Computed values

GaCu2BS4 (I-4) by MGGAC -> direction-averaged hole mass m_h (harmonic mean) 1.142 mₑ
KN3 (P4/mmm) by LDA -> direction-averaged hole mass m_h (harmonic mean) 1.724 mₑ, elastic tensor component C11 50.49 GPa, elastic tensor component C12 11.75 GPa, elastic tensor component C13 20.22 GPa, elastic tensor component C33 117.9 GPa
RhNaSe2 (R3m) by revTPSS -> direction-averaged hole mass m_h (harmonic mean) 1.650 mₑ
Na2ZnGeCl6 (R3) by vdW-DF3-opt1 -> direction-averaged hole mass m_h (harmonic mean) 4.246 mₑ
Zn2GeTe4 (I-42m) by r²SCAN -> direction-averaged hole mass m_h (harmonic mean) 0.356 mₑ
CsYMgSe3 (Cmcm) by vdW-DF3-opt2 -> direction-averaged hole mass m_h (harmonic mean) 0.552 mₑ
MgSn2S2Se (I4/mmm) by MGGAC -> direction-averaged hole mass m_h (harmonic mean) 0.227 mₑ, median energy of optical transitions 3.548 eV
CdSrBaB2O6 (Cm) by mTASK (remark: doubtful) -> direction-averaged hole mass m_h (harmonic mean) 1.409 mₑ
AlNaTe2 (P-3m1) by r²SCAN -> direction-averaged hole mass m_h (harmonic mean) 0.385 mₑ
CuNCO (P2_1/m) by rev-vdW-DF2 -> direction-averaged hole mass m_h (harmonic mean) 1.679 mₑ, Hill shear modulus 6.29 GPa, Hill-averaged Young's modulus 16.38 GPa, Poisson's ratio (Voigt–Reuss–Hill average) 0.302
In3GaAlN5 (R3m) by r²SCAN -> direction-averaged hole mass m_h (harmonic mean) 0.246 mₑ
VScO4 (C2/m) by r2SCAN+D3(BJ) (remark: doubtful) -> direction-averaged hole mass m_h (harmonic mean) 2.865 mₑ
Na2PtS2 (Immm) by PBEsol -> direction-averaged hole mass m_h (harmonic mean) 1.087 mₑ
Al2AgO3Br (Cm) by MGGAC (remark: doubtful) -> direction-averaged hole mass m_h (harmonic mean) 0.708 mₑ
ZrNaKCl6 (I-4) by r²SCAN (remark: doubtful) -> direction-averaged hole mass m_h (harmonic mean) 2.191 mₑ
RuNa2O2Cl4 (I4/mmm) by r²SCAN (remark: doubtful) -> direction-averaged hole mass m_h (harmonic mean) 2.255 mₑ
ZnCdRb2F6 (Fm-3m) by MS2 (remark: doubtful) -> direction-averaged hole mass m_h (harmonic mean) 1.039 mₑ
Cd3HgZn3S7 (R3m) by PBEsol -> direction-averaged hole mass m_h (harmonic mean) 0.344 mₑ, Hill shear modulus 21.89 GPa, Hill-averaged Young's modulus 59.15 GPa, elastic tensor component C11 97.21 GPa, elastic tensor component C12 47.92 GPa
Al4PAs2Sb (R3m) by r²SCAN -> direction-averaged hole mass m_h (harmonic mean) 0.282 mₑ
Pb5Se4Te (R3m) by BEEF-vdW -> direction-averaged hole mass m_h (harmonic mean) 0.644 mₑ
Ti2Si3C5 (I-4m2) by r2SCAN+rVV10 -> direction-averaged hole mass m_h (harmonic mean) 0.668 mₑ
Ga2Si2S3O3 (P1) by HLE16 -> direction-averaged hole mass m_h (harmonic mean) 1.822 mₑ
AgAlSiSe4 (I-4) by r²SCAN -> direction-averaged hole mass m_h (harmonic mean) 0.921 mₑ
CaSrAsI (R3m) by LMBJ -> direction-averaged hole mass m_h (harmonic mean) 0.880 mₑ